(Y, Nb):ZrO2, antipolar orthorhombic Pbca, Y/(all cations) = 6.25%, Nb/(all cations) = 6.25%, lattice-matched to the polar phase's (001) plane under +2% biaxial strain, own minimum-energy orientation, cation disorder from a single Zr28Y2Nb2O64 SQS by r2SCAN+rVV10 → Q_Bader(Y), mean 2.25 e, Q_Bader(Zr), mean 2.69 e, Q_Bader(Nb), mean 2.87 e, Q_Bader(O), mean -1.34 e